## Bi2O4Pd [No. 108], r2SCAN-optimized geometry
LAK + Boltzmann transport with a constant mean free path results
remark: not checked against measurements; it has a gap, or nearly one, in some functional, so may be no metal
Δρ⊥/ρ0 (orbital, averaged over three axes, Bλ = 100 T·nm): 0.72 %
Δρ⊥/ρ0 (orbital, averaged over three axes, Bλ = 1000 T·nm): 49 %
longitudinal Lorentz-force magnetoresistance Δρ/ρ0 (three-axis mean, B × mean free path = 100 T nm): 0.095 %
longitudinal Lorentz-force magnetoresistance Δρ/ρ0 (three-axis mean, B × mean free path = 1000 T nm): 1.5 %

## Ge3Lu3Ru2 [No. 63], crystal structure from r²SCAN, cell edges a, b, c in order of increasing length
HSE06 + Boltzmann transport with a constant mean free path results
remark: not checked against measurements
Δρ⊥/ρ0 (orbital, averaged over three axes, Bλ = 100 T·nm): 1.2 %
Δρ⊥/ρ0 (orbital, averaged over three axes, Bλ = 1000 T·nm): 35 %
longitudinal Lorentz-force magnetoresistance Δρ/ρ0 (three-axis mean, B × mean free path = 100 T nm): 0.47 %
longitudinal Lorentz-force magnetoresistance Δρ/ρ0 (three-axis mean, B × mean free path = 1000 T nm): 9.2 %

## Ni2Si2Y [No. 139], r2SCAN-optimized geometry
PBEsol + Boltzmann transport with a constant mean free path results
remark: not checked against measurements
Δρ⊥/ρ0 (orbital, averaged over three axes, Bλ = 100 T·nm): 0.84 %
Δρ⊥/ρ0 (orbital, averaged over three axes, Bλ = 1000 T·nm): 22 %
longitudinal Lorentz-force magnetoresistance Δρ/ρ0 (three-axis mean, B × mean free path = 100 T nm): 0.42 %
longitudinal Lorentz-force magnetoresistance Δρ/ρ0 (three-axis mean, B × mean free path = 1000 T nm): 10 %

## Sc2Ni2In [P4/mbm], r2SCAN structure
HSE06 + Boltzmann transport with a constant mean free path results
remark: not checked against measurements
Δρ⊥/ρ0 (orbital, averaged over three axes, Bλ = 100 T·nm): 1.8 %
Δρ⊥/ρ0 (orbital, averaged over three axes, Bλ = 1000 T·nm): 32 %
longitudinal Lorentz-force magnetoresistance Δρ/ρ0 (three-axis mean, B × mean free path = 100 T nm): 0.77 %
longitudinal Lorentz-force magnetoresistance Δρ/ρ0 (three-axis mean, B × mean free path = 1000 T nm): 9.5 %

## L12 Cu3Pd [No. 221], r2SCAN-optimized geometry
r2SCAN + Boltzmann transport with a constant mean free path results
remark: not checked against measurements
Δρ⊥/ρ0 (orbital, averaged over three axes, Bλ = 100 T·nm): 1.6 %
Δρ⊥/ρ0 (orbital, averaged over three axes, Bλ = 1000 T·nm): 19 %
longitudinal Lorentz-force magnetoresistance Δρ/ρ0 (three-axis mean, B × mean free path = 100 T nm): 0.24 %
longitudinal Lorentz-force magnetoresistance Δρ/ρ0 (three-axis mean, B × mean free path = 1000 T nm): 3.8 %

## Ir7Sc4Si6 [No. 229], r2SCAN-optimized geometry
r2SCAN + Boltzmann transport with a constant mean free path results
remark: not checked against measurements
Δρ⊥/ρ0 (orbital, averaged over three axes, Bλ = 100 T·nm): 0.81 %
Δρ⊥/ρ0 (orbital, averaged over three axes, Bλ = 1000 T·nm): 22 %
longitudinal Lorentz-force magnetoresistance Δρ/ρ0 (three-axis mean, B × mean free path = 100 T nm): 0.45 %
longitudinal Lorentz-force magnetoresistance Δρ/ρ0 (three-axis mean, B × mean free path = 1000 T nm): 13 %

## Ta5GeB2 [I4/mcm], r2SCAN structure
r2SCAN + SOC + Boltzmann transport with a constant mean free path results
remark: not checked against measurements
Δρ⊥/ρ0 (orbital, averaged over three axes, Bλ = 100 T·nm): 1.6 %
Δρ⊥/ρ0 (orbital, averaged over three axes, Bλ = 1000 T·nm): 52 %
longitudinal Lorentz-force magnetoresistance Δρ/ρ0 (three-axis mean, B × mean free path = 100 T nm): 0.43 %
longitudinal Lorentz-force magnetoresistance Δρ/ρ0 (three-axis mean, B × mean free path = 1000 T nm): 8.4 %

## IrZr [No. 63], r2SCAN-relaxed structure, a < c < b
PBEsol + Boltzmann transport with a constant mean free path results
remark: not checked against measurements
Δρ⊥/ρ0 (orbital, averaged over three axes, Bλ = 100 T·nm): 1.4 %
Δρ⊥/ρ0 (orbital, averaged over three axes, Bλ = 1000 T·nm): 45 %
longitudinal Lorentz-force magnetoresistance Δρ/ρ0 (three-axis mean, B × mean free path = 100 T nm): 0.51 %
longitudinal Lorentz-force magnetoresistance Δρ/ρ0 (three-axis mean, B × mean free path = 1000 T nm): 7.6 %

## As2Sc3 [No. 62], geometry optimized at the r²SCAN level, axis convention b < a < c
LAK + Boltzmann transport with a constant mean free path results
remark: not checked against measurements
Δρ⊥/ρ0 (orbital, averaged over three axes, Bλ = 100 T·nm): 1.2 %
Δρ⊥/ρ0 (orbital, averaged over three axes, Bλ = 1000 T·nm): 46 %
longitudinal Lorentz-force magnetoresistance Δρ/ρ0 (three-axis mean, B × mean free path = 100 T nm): 0.45 %
longitudinal Lorentz-force magnetoresistance Δρ/ρ0 (three-axis mean, B × mean free path = 1000 T nm): 15 %

## B3Nb2 [No. 63], r²SCAN geometry, c < a < b setting
PBEsol + Boltzmann transport with a constant mean free path results
remark: not checked against measurements
Δρ⊥/ρ0 (orbital, averaged over three axes, Bλ = 100 T·nm): 2.2 %
Δρ⊥/ρ0 (orbital, averaged over three axes, Bλ = 1000 T·nm): 50 %
longitudinal Lorentz-force magnetoresistance Δρ/ρ0 (three-axis mean, B × mean free path = 100 T nm): 1.0 %
longitudinal Lorentz-force magnetoresistance Δρ/ρ0 (three-axis mean, B × mean free path = 1000 T nm): 19 %

## Hf2Cd [I4/mmm], r2SCAN structure
LAK + Boltzmann transport with a constant mean free path results
remark: not checked against measurements
Δρ⊥/ρ0 (orbital, averaged over three axes, Bλ = 100 T·nm): 1.9 %
Δρ⊥/ρ0 (orbital, averaged over three axes, Bλ = 1000 T·nm): 69 %
longitudinal Lorentz-force magnetoresistance Δρ/ρ0 (three-axis mean, B × mean free path = 100 T nm): 0.98 %
longitudinal Lorentz-force magnetoresistance Δρ/ρ0 (three-axis mean, B × mean free path = 1000 T nm): 16 %

## Li2Pt [No. 191], r2SCAN-optimized geometry
HSE06 + Boltzmann transport with a constant mean free path results
remark: not checked against measurements; the lattice has imaginary phonons at 295 K in one or more functionals
Δρ⊥/ρ0 (orbital, averaged over three axes, Bλ = 100 T·nm): 0.34 %
Δρ⊥/ρ0 (orbital, averaged over three axes, Bλ = 1000 T·nm): 17 %
longitudinal Lorentz-force magnetoresistance Δρ/ρ0 (three-axis mean, B × mean free path = 100 T nm): 0.14 %
longitudinal Lorentz-force magnetoresistance Δρ/ρ0 (three-axis mean, B × mean free path = 1000 T nm): 7.2 %